When the reaction Al(N(CH3)2)3Cl* → Al(N(CH3)2)3* + Cl* on Al/Cu-terminated θ-CuAl2(101) is calculated with rev-vdW-DF2, the breaking Al-Cl bond distance at the TS is 2.44 Å, the absolute value of the transition-state imaginary frequency, frozen slab is 43 cm-1, the q<sub>ads</sub>(TS), net Bader charge is -1.06 e and the ZPE difference between transition state and initial state is -0.04 eV. We ran rev-vdW-DF2 on the surface reaction AlHCl* → AlH* + Cl* over η2-CuAl(001) (Al/Cu termination, b < c < a setting) (remark: the saddle has no imaginary mode on a rigid slab) and found that its breaking Al-Cl bond distance at the TS is 3.05 Å, its q<sub>ads</sub>(TS), net Bader charge is -1.00 e and its ZPE difference between transition state and initial state is -0.01 eV.